DFT results

When Mo<sub>6</sub>LuSe<sub>8</sub> (R-3, no. 148) (r2SCAN structure) is calculated with HSE, the average carrier speed at the Fermi level is 1.74 ×10⁵ m/s. We ran LAK on B2 LuAu (Pm-3m) (r2SCAN structure) and found that its average carrier speed at the Fermi level is 9.00 ×10⁵ m/s. When an O atom (in C12H27HfO3; bonded to C and Hf, and to Hf of the surface; one of 2 alike) of the adsorbed product of the step O-H* + Hf(OtBu)4 → O-Hf(OtBu)3* + tBuOH on hydroxylated monoclinic HfO<sub>2</sub> (-111) facet with 2.3 terminal OH and 2.3 μ-OH groups per nm² (coverage 0.76 per nm²) is calculated with PBEsol ΔSCF on r²SCAN+rVV10 geometries (remark: its lab check passed, but had no case like this; the product may have lower forms), the O 1s BE (vs. E<sub>vac</sub> of the adsorbate-free surface, one-point calibration to experiment) is 536.59 eV and the E<sub>B</sub>(O 1s) − E<sub>B</sub>(substrate O 1s) is 1.25 eV. When a parallel bilayer of WSi2N4 on MoSi2N4 midway between AbBcBbA BcCaCcB and AbBcBbA CaAbAaC stacking (sites lettered from the bottom, anions in capitals, strained to a common lattice) is calculated with DFT-LDA (remark: not checked against measurements), the energy relative to AbBcBbA BcCaCcB stacking is 9.83 meV per unit cell, the interlayer spacing d (between the facing atomic planes) is 3.106 angstrom and the Δφ (electrostatic potential in vacuum, above minus below) is 1.0 mV.